Calculated properties

Within r2SCAN+rVV10, an unsupported monoclinic θ-Al2O3(100) film (C2/m, 6 cation layers) (2 Cl for each of 1 O removed from each face per 33 Å² cell, 2×1, Miller indices referred to a 11.8 × 2.9 × 5.6 Å cell) (remark: not checked against measurements) is found to have a mean bond length in cation layer 1 (counted from the surface, mean of both faces) of 1.859 Å, a mean bond length in cation layer 2 (counted from the surface, mean of both faces) of 1.850 Å and a mean bond length in cation layer 3 (counted from the surface, mean of both faces) of 1.850 Å. Within r2SCAN+rVV10, a freestanding ZnO thin film with (0001) orientation and 6 cation layers derived from the wurtzite structure (P63mc) ((2×2) surface cell of 36 Å², Cl⁻ added to the positive face and H⁺ to the negative face, 4 of each) (remark: not checked against measurements) is found to have a mean bond length in cation layer 1 (counted from the polarization's positive face) of 2.097 Å, a mean bond length in cation layer 2 (counted from the polarization's positive face) of 1.971 Å, a mean bond length in cation layer 3 (counted from the polarization's positive face) of 1.971 Å, a mean bond length in cation layer 4 (counted from the polarization's positive face) of 1.971 Å, a mean bond length in cation layer 5 (counted from the polarization's positive face) of 1.972 Å and a mean bond length in cation layer 6 (counted from the polarization's positive face) of 2.015 Å. Within r2SCAN+rVV10, an unsupported 6-cation-layer slab model of the (100) surface of cubic fluorite CeO2 (Fm-3m) (εxx = εyy = -2%, clean slab) (remark: not checked against measurements) is found to have a mean bond length in cation layer 1 (counted from the surface, mean of both faces) of 2.232 Å, a mean bond length in cation layer 2 (counted from the surface, mean of both faces) of 2.319 Å and a mean bond length in cation layer 3 (counted from the surface, mean of both faces) of 2.326 Å. Within r2SCAN+rVV10, a free-standing ZrO2 slab (parent phase: monoclinic P21/c, orientation: (001), cation layers: 6) (3 H2O(ads) per side per cell, cell area 27 Å²) (remark: not checked against measurements) is found to have a mean bond length in cation layer 1 (counted from the surface, mean of both faces) of 2.155 Å, a mean bond length in cation layer 2 (counted from the surface, mean of both faces) of 2.145 Å and a mean bond length in cation layer 3 (counted from the surface, mean of both faces) of 2.144 Å. Within r2SCAN+rVV10, an unsupported (210) nanosheet comprising 8 cationic layers of antipolar Pbca-HfO2 (planes indexed using lattice constants 10.0, 5.2, 5.0 Å, after adsorption of 6 H2O on each face of the 73 Å² cell) (remark: not checked against measurements) is found to have a mean bond length in cation layer 1 (counted from the surface, mean of both faces) of 2.129 Å, a mean bond length in cation layer 2 (counted from the surface, mean of both faces) of 2.130 Å, a mean bond length in cation layer 3 (counted from the surface, mean of both faces) of 2.133 Å and a mean bond length in cation layer 4 (counted from the surface, mean of both faces) of 2.133 Å. Within r2SCAN+rVV10, a free-standing (001) film of 3 cation layers cut from α-PbO2-type (Pbcn) SnO2 (indexed on a 4.7 × 5.7 × 5.2 Å cell, bare) (remark: not checked against measurements) is found to have a mean bond length in cation layer 1 (counted from the surface, mean of both faces) of 2.045 Å and a mean bond length in cation layer 2 (counted from the surface, mean of both faces) of 2.052 Å. Within r2SCAN+rVV10, a self-standing TiO2(111) film of 4 cationic layers derived from the bulk brookite structure (planes indexed using lattice constants 9.2, 5.4, 5.1 Å, after adsorption of 4 HF on each face of the 74 Å² cell) (remark: not checked against measurements) is found to have a mean bond length in cation layer 1 (counted from the surface, mean of both faces) of 1.917 Å and a mean bond length in cation layer 2 (counted from the surface, mean of both faces) of 1.943 Å.